First-principles data

Task: estimate the RPBE + transition-state theory with r2SCAN vibrations result for the Ta vacancy on Si/Ta-terminated CuAl2-type Ta2Si(101) (ideal cut, lowest-energy termination) (remark: the same calculation in r2SCAN missed its lab check on pure metals' adatoms; uses lower magnetic states in which it wasn't relaxed; this ideal face wouldn't be stable in equilibrium).
Answer: lg D_defect (D in cm²/s, 300 °C, along [-1-11]) -22.8

Q: What does r2SCAN + transition-state theory with r2SCAN vibrations give for Sc-Si divacancy in ScSi (Cmcm) (remark: this method missed its lab check on diffusion in compounds; a lower path may exist; uses lower magnetic states in which it wasn't relaxed)?
A: The log10 of the defect diffusion coefficient along the a axis in cm²/s at 300 °C is -18.4.

Task: estimate the PBEsol + transition-state theory with r2SCAN vibrations result for substitutional Al on the Hf sublattice paired with a single Hf vacancy in Al3Hf (#139) (tetragonal D0_22-ordered, space group I4/mmm (No. 139)) (remark: the same calculation in r2SCAN missed its lab check on diffusion in compounds; its lowest form is 2 × Hf vacancy plus Al interstitial).
Answer: base-10 logarithm of the point-defect diffusivity (cm²/s) at 300 °C for migration within the basal plane -26.9

Task: estimate the RPBE + transition-state theory with r2SCAN vibrations result for the Zr vacancy on Si-terminated C49 ZrSi2(130) (lowest-energy termination, no surface reconstruction) (remark: the same calculation in r2SCAN missed its lab check on pure metals' adatoms; its lowest form is Si vacancy plus Zr vacancy plus Si adatom; a lower path may exist; a lower form of the defect may exist; this ideal face wouldn't be stable in equilibrium).
Answer: lg D_defect (D in cm²/s, 300 °C, along [001]) -23.0, log10(δD_s / cm³ s⁻¹) at 100 °C along [001], stoichiometric crystal -46.7, log10(δD_s / cm³ s⁻¹) at 300 °C along [001], stoichiometric crystal -33.7 and log10(δD_s / cm³ s⁻¹) at 400 °C along [001], stoichiometric crystal -30.1

Task: estimate the r2SCAN + transition-state theory with r2SCAN vibrations result for the Al adatom on the C2/m CuAl(001) slab terminated by a plane of Al and Cu atoms (ideal cleavage, energetically preferred termination, indexed in the cell with β = 125°) (remark: this method missed its lab check on pure metals' adatoms).
Answer: log10[Dd (cm²/s)] across [0-10] at T = 300 °C -9.8, log10 of the surface mass-transport diffusivity δD (cm³/s) at 100 °C across [0-10], stoichiometric crystal -27.7, log10 of the surface mass-transport diffusivity δD (cm³/s) at 300 °C across [0-10], stoichiometric crystal -21.2 and log10 of the surface mass-transport diffusivity δD (cm³/s) at 400 °C across [0-10], stoichiometric crystal -19.4

Q: What does r2SCAN + transition-state theory with r2SCAN vibrations give for the Sc adatom on the mixed Al–Sc termination of L1_2-type Al3Sc(211) (lowest-energy termination, no surface reconstruction) (remark: this method missed its lab check on pure metals' adatoms; a lower path may exist; uses lower magnetic states in which it wasn't relaxed)?
A: The log10[Dd (cm²/s)] across [01-1] at T = 300 °C is -13.7, the log10 of the surface mass-transport diffusivity δD (cm³/s) at 100 °C across [01-1], stoichiometric crystal is -47.1, the log10 of the surface mass-transport diffusivity δD (cm³/s) at 300 °C across [01-1], stoichiometric crystal is -33.6 and the log10 of the surface mass-transport diffusivity δD (cm³/s) at 400 °C across [01-1], stoichiometric crystal is -29.8.

Q: What does r2SCAN + transition-state theory with r2SCAN vibrations give for the Vac_Al defect in LiAl (#227) (remark: this method missed its lab check on diffusion in compounds; its lowest form is Li vacancy plus Li on Al's site)?
A: The log10 of the defect diffusion coefficient in cm²/s at 300 °C is -15.2.

Task: estimate the PBEsol + transition-state theory with r2SCAN vibrations result for the Al vacancy on Al/Au-terminated fluorite AuAl2(110) (ideal cut) (remark: the same calculation in r2SCAN missed its lab check on pure metals' adatoms; this ideal face wouldn't be stable in equilibrium).
Answer: lg D_defect (D in cm²/s, 300 °C, along [-110]) -6.6, log10(δD_s / cm³ s⁻¹) at 100 °C along [-110], stoichiometric crystal -27.5, log10(δD_s / cm³ s⁻¹) at 300 °C along [-110], stoichiometric crystal -21.6 and log10(δD_s / cm³ s⁻¹) at 400 °C along [-110], stoichiometric crystal -19.9

Q: What does r2SCAN + transition-state theory with r2SCAN vibrations give for the Si atom adsorbed on Si-terminated C54-TiSi2(111) (ideal cut, with a the shortest axis and c the longest) (remark: this method missed its lab check on pure metals' adatoms; another, rearranged cut of this plane is lower; the path runs obliquely to this direction)?
A: The log10[Dd (cm²/s)] across [-110] at T = 300 °C is -7.9, the log10 of the surface mass-transport diffusivity δD (cm³/s) at 100 °C across [-110], stoichiometric crystal is -23.9, the log10 of the surface mass-transport diffusivity δD (cm³/s) at 300 °C across [-110], stoichiometric crystal is -19.0 and the log10 of the surface mass-transport diffusivity δD (cm³/s) at 400 °C across [-110], stoichiometric crystal is -17.6.

Q: What does r2SCAN + transition-state theory with r2SCAN vibrations give for the Si adatom on the Ca/Si-terminated (001) surface of CrB-type CaSi (ideal bulk termination) (remark: this method missed its lab check on pure metals' adatoms; a lower path may exist; uses lower magnetic states in which it wasn't relaxed; this ideal face wouldn't be stable in equilibrium)?
A: The log10[Dd (cm²/s)] across [100] at T = 300 °C is -16.5, the log10 of the surface mass-transport diffusivity δD (cm³/s) at 100 °C across [100], stoichiometric crystal is -35.5, the log10 of the surface mass-transport diffusivity δD (cm³/s) at 300 °C across [100], stoichiometric crystal is -26.0 and the log10 of the surface mass-transport diffusivity δD (cm³/s) at 400 °C across [100], stoichiometric crystal is -23.4.

Q: What does r2SCAN + transition-state theory with r2SCAN vibrations give for atomic Pd(ads) on the Pd-terminated (11-20) plane of Fe2P-type Pd2Si (lowest-energy termination, no surface reconstruction) (remark: this method missed its lab check on pure metals' adatoms; the vibrations may not be converged with the k-points; a lower path may exist; this ideal face wouldn't be stable in equilibrium; the crystal distorts easily, so it may depend on the cell; may be far off, as the crystal is nearly unstable; an unusually small prefactor, for which the harmonic approximation is untested)?
A: The log10[Dd (cm²/s)] across [001] at T = 300 °C is -13.9.

Q: What does r2SCAN + transition-state theory with r2SCAN vibrations give for the Rh adatom on Rh/Si-terminated B20 RhSi(100) (ideal cut, lowest-energy termination) (remark: this method missed its lab check on pure metals' adatoms; a lower path may exist)?
A: The log₁₀[D/(cm² s⁻¹)] of the defect itself at 300 °C in the faster of two perpendicular surface directions is -10.3, the common logarithm of the thickness–diffusivity product δD (cm³/s) for surface mass transport at 100 °C, stoichiometric crystal, faster of two perpendicular surface directions is -39.5, the common logarithm of the thickness–diffusivity product δD (cm³/s) for surface mass transport at 300 °C, stoichiometric crystal, faster of two perpendicular surface directions is -28.9 and the common logarithm of the thickness–diffusivity product δD (cm³/s) for surface mass transport at 400 °C, stoichiometric crystal, faster of two perpendicular surface directions is -26.0.

Task: estimate the PBEsol + transition-state theory with r2SCAN vibrations result for the Vac_Si defect in NiSi (#62) (remark: the same calculation in r2SCAN missed its lab check on diffusion in compounds).
Answer: log10 of the defect diffusion coefficient along the a axis in cm²/s at 300 °C -15.0

Q: What does RPBE + transition-state theory with r2SCAN vibrations give for an adatom of ruthenium on the Ru–Si-terminated (110) facet of RuSi in the CsCl structure (ideal bulk termination) (remark: the same calculation in r2SCAN missed its lab check on pure metals' adatoms; its lowest form is Ru on Si's site plus Si adatom; uses lower magnetic states in which it wasn't relaxed)?
A: The log10[Dd (cm²/s)] across [001] at T = 300 °C is -13.2, the log10 of the surface mass-transport diffusivity δD (cm³/s) at 100 °C across [001], stoichiometric crystal is -62.4, the log10 of the surface mass-transport diffusivity δD (cm³/s) at 300 °C across [001], stoichiometric crystal is -43.7 and the log10 of the surface mass-transport diffusivity δD (cm³/s) at 400 °C across [001], stoichiometric crystal is -38.6.

Q: What does RPBE + transition-state theory with r2SCAN vibrations give for interstitial Ni in Al3Ni (Pnma) (remark: the same calculation in r2SCAN missed its lab check on diffusion in compounds)?
A: The log10 of the defect diffusion coefficient along the b axis in cm²/s at 300 °C is -8.7.

Task: estimate the r2SCAN + transition-state theory with r2SCAN vibrations result for Y on Si's site paired with one Si vacancy in YSi (Cmcm) (remark: this method missed its lab check on diffusion in compounds; uses lower magnetic states in which it wasn't relaxed).
Answer: log₁₀ of the defect's own diffusivity parallel to c (cm²/s, not multiplied by defect concentration) at 300 °C -22.6

Task: estimate the r2SCAN + transition-state theory with r2SCAN vibrations result for the Vac_Ti defect in TiSi (#62) (remark: this method missed its lab check on diffusion in compounds).
Answer: log10 of the defect diffusion coefficient along the a axis in cm²/s at 300 °C -31.3

Task: estimate the RPBE + transition-state theory with r2SCAN vibrations result for a missing Al atom in the fcc Al(210) surface (ideal bulk termination) (remark: the same calculation in r2SCAN missed its lab check on pure metals' adatoms; this ideal face wouldn't be stable in equilibrium).
Answer: log10[Dd (cm²/s)] across [001] at T = 300 °C -7.0

Task: estimate the r2SCAN + transition-state theory with r2SCAN vibrations result for the Vac_Al defect in Al5Mo (#167) (remark: this method missed its lab check on diffusion in compounds).
Answer: log₁₀ of the defect's own diffusivity parallel to c (cm²/s, not multiplied by defect concentration) at 300 °C -8.8

Q: What does r2SCAN + transition-state theory with r2SCAN vibrations give for the surface vacancy V_Si on Si/Ta-terminated TaSi2(11-20) (C40 structure) (lowest-energy termination, no surface reconstruction) (remark: this method missed its lab check on pure metals' adatoms; its lowest form is Si vacancy plus Si on Ta's site plus Ta on Si's site; this ideal face wouldn't be stable in equilibrium)?
A: The lg D_defect (D in cm²/s, 300 °C, along [001]) is -18.2, the log10(δD_s / cm³ s⁻¹) at 100 °C along [001], stoichiometric crystal is -50.6, the log10(δD_s / cm³ s⁻¹) at 300 °C along [001], stoichiometric crystal is -35.8 and the log10(δD_s / cm³ s⁻¹) at 400 °C along [001], stoichiometric crystal is -31.6.

Q: What does RPBE + transition-state theory with r2SCAN vibrations give for the Vac_La defect in Al2La (#227) (remark: the same calculation in r2SCAN missed its lab check on diffusion in compounds)?
A: The log10 of the defect diffusion coefficient in cm²/s at 300 °C is -7.7.

Task: estimate the PBEsol + transition-state theory with r2SCAN vibrations result for substitutional Hf on the Al sublattice paired with a single Al vacancy in HfAl (#63) (remark: the same calculation in r2SCAN missed its lab check on diffusion in compounds).
Answer: log10 of the defect diffusion coefficient along the a axis in cm²/s at 300 °C -13.6

Task: estimate the PBEsol + transition-state theory with r2SCAN vibrations result for a vacant Si site on the Ir/Si-terminated (010) facet of IrSi (structure type MnP) (ideal bulk termination) (remark: the same calculation in r2SCAN missed its lab check on pure metals' adatoms; the perfect crystal would probably distort at 0 K; a lower path may exist; this ideal face wouldn't be stable in equilibrium; the crystal distorts easily, so it may depend on the cell).
Answer: log10[Dd (cm²/s)] across [100] at T = 300 °C -13.2

Task: estimate the RPBE + transition-state theory with r2SCAN vibrations result for the Al vacancy defect on the Os2Al3-type Ru2Al3(110) surface terminated by both Al and Ru atoms (ideal bulk termination) (remark: the same calculation in r2SCAN missed its lab check on pure metals' adatoms; its lowest form is Ru vacancy plus Ru on Al's site; this ideal face wouldn't be stable in equilibrium; uses lower magnetic states in which it wasn't relaxed).
Answer: log10[Dd (cm²/s)] across [-110] at T = 300 °C -13.8, log10 of the surface mass-transport diffusivity δD (cm³/s) at 100 °C across [-110], stoichiometric crystal -48.5, log10 of the surface mass-transport diffusivity δD (cm³/s) at 300 °C across [-110], stoichiometric crystal -34.5 and log10 of the surface mass-transport diffusivity δD (cm³/s) at 400 °C across [-110], stoichiometric crystal -30.7

Task: estimate the r2SCAN + transition-state theory with r2SCAN vibrations result for the Al vacancy on Al/Y-terminated D019 Al3Y(10-10) (ideal cut, lowest-energy termination) (remark: this method missed its lab check on pure metals' adatoms).
Answer: lg D_defect (D in cm²/s, 300 °C, along [001]) -9.2, log10(δD_s / cm³ s⁻¹) at 100 °C along [001], stoichiometric crystal -37.6, log10(δD_s / cm³ s⁻¹) at 300 °C along [001], stoichiometric crystal -27.4 and log10(δD_s / cm³ s⁻¹) at 400 °C along [001], stoichiometric crystal -24.6

Task: estimate the RPBE + transition-state theory with r2SCAN vibrations result for Nb vacancy in NbSi2 (P6222) (remark: the same calculation in r2SCAN missed its lab check on diffusion in compounds; a lower path may exist).
Answer: log₁₀ of the defect's own diffusivity parallel to c (cm²/s, not multiplied by defect concentration) at 300 °C -39.7

Task: estimate the PBEsol + transition-state theory with r2SCAN vibrations result for the Ru adatom on the Al-terminated (111) surface of CsCl-type RuAl (lowest-energy termination, no surface reconstruction) (remark: the same calculation in r2SCAN missed its lab check on pure metals' adatoms; this ideal face wouldn't be stable in equilibrium; uses lower magnetic states in which it wasn't relaxed).
Answer: log10 of the defect diffusion coefficient in cm²/s at 300 °C -13.5, log10 of the mass-transfer surface diffusivity δs·Ds in cm^3/s at 100 °C, stoichiometric composition -33.2, log10 of the mass-transfer surface diffusivity δs·Ds in cm^3/s at 300 °C, stoichiometric composition -25.7 and log10 of the mass-transfer surface diffusivity δs·Ds in cm^3/s at 400 °C, stoichiometric composition -23.6

Task: estimate the RPBE + transition-state theory with r2SCAN vibrations result for the Vac_Al defect in Ni2Al3 (#164) (remark: the same calculation in r2SCAN missed its lab check on diffusion in compounds).
Answer: log₁₀ of the defect's own diffusivity parallel to c (cm²/s, not multiplied by defect concentration) at 300 °C -9.5

Task: estimate the PBEsol + transition-state theory with r2SCAN vibrations result for V_PdV_Al in Pd2Al3 (#164) (remark: the same calculation in r2SCAN missed its lab check on diffusion in compounds; a lower path may exist; an unusually large prefactor, for which the harmonic approximation is untested).
Answer: base-10 logarithm of the point-defect diffusivity (cm²/s) at 300 °C for migration within the basal plane -11.1

Q: What does r2SCAN + transition-state theory with r2SCAN vibrations give for atomic Al adsorbed on an L1_2 Al3Li(110) slab ending in a mixed Al–Li layer (surface reconstructed within the as-cleaved cell, lowest-energy structure found) (remark: this method missed its lab check on pure metals' adatoms; its lowest form is Al on Li's site plus Li adatom; this form of the face wouldn't be stable in equilibrium)?
A: The lg D_defect (D in cm²/s, 300 °C, along [001]) is -4.7, the log10(δD_s / cm³ s⁻¹) at 100 °C along [001], stoichiometric crystal is -19.2, the log10(δD_s / cm³ s⁻¹) at 300 °C along [001], stoichiometric crystal is -16.0 and the log10(δD_s / cm³ s⁻¹) at 400 °C along [001], stoichiometric crystal is -15.1.

Q: What does r2SCAN + transition-state theory with r2SCAN vibrations give for the Al vacancy on Al/Cu-terminated D513 Cu2Al3(10-10) (lowest-energy termination, no surface reconstruction) (remark: this method missed its lab check on pure metals' adatoms; its lowest form is Cu vacancy plus Cu on Al's site; a lower form of the defect may exist; this ideal face wouldn't be stable in equilibrium)?
A: The lg D_defect (D in cm²/s, 300 °C, along [010]) is -12.7, the log10(δD_s / cm³ s⁻¹) at 100 °C along [010], stoichiometric crystal is -32.4, the log10(δD_s / cm³ s⁻¹) at 300 °C along [010], stoichiometric crystal is -24.4 and the log10(δD_s / cm³ s⁻¹) at 400 °C along [010], stoichiometric crystal is -22.2.

Q: What does PBEsol + transition-state theory with r2SCAN vibrations give for V_ZrV_Si in Zr2Si (#140) (remark: the same calculation in r2SCAN missed its lab check on diffusion in compounds; its lowest form is 2 × Si vacancy plus Si on Zr's site)?
A: The log₁₀ of the defect's own diffusivity parallel to c (cm²/s, not multiplied by defect concentration) at 300 °C is -10.9.